{"formula": "C1 O1 Zr2", "sg": "R-3m", "case": "-1% uniaxial deformation along [0001]", "xc": "r²SCAN", "resistivity from phonons at 300 K (in the basal plane) [μΩ cm]": 12.90, "resistivity from phonons at 300 K (along c) [μΩ cm]": 40.55, "electron-phonon coupling constant λ": 0.476, "electrons' mean free path at 300 K [nm]": 7.568}
{"formula": "Hf1 Nb1 Si2 Y2", "sg": "P-4m2", "case": "in the Y2TaNbSi2 lattice", "xc": "GGA-PBEsol", "resistivity from phonons at 300 K (in the basal plane) [μΩ cm]": 60.83, "resistivity from phonons at 300 K (along c) [μΩ cm]": 103.4, "electron-phonon coupling constant λ": 0.455, "electrons' mean free path at 300 K [nm]": 2.843}
{"formula": "AuZn3", "sg": "P63/mmc", "xc": "GGA-PBEsol", "resistivity from phonons at 300 K (in the basal plane) [μΩ cm]": 5.988, "resistivity from phonons at 300 K (along c) [μΩ cm]": 5.797, "electron-phonon coupling constant λ": 0.355, "electrons' mean free path at 300 K [nm]": 16.12}
{"formula": "Ni1 Pt1 Ta1 Zn1", "sg": "I-4m2", "xc": "r²SCAN", "resistivity from phonons at 300 K (in the basal plane) [μΩ cm]": 31.73, "resistivity from phonons at 300 K (along c) [μΩ cm]": 158.5, "electron-phonon coupling constant λ": 0.519, "electrons' mean free path at 300 K [nm]": 4.067}